First-principles data

At the r2SCAN meta-GGA level, ScHf3Ti2 (No. 189) shows a N(E_F) with SOC of 0.61 per eV per atom and a cohesive energy with SOC of 5.20 eV per atom.
According to r2SCAN+rVV10, CsAuCl3 (No. 221) has a N(E_F) with SOC of 0.19 per eV per atom.